K<sub>2</sub>Pb(CO<sub>3</sub>)<sub>2</sub> (R-3m, no. 166)
functional: hybrid DFT (HSE06)
computed electronic band gap: 4.58 eV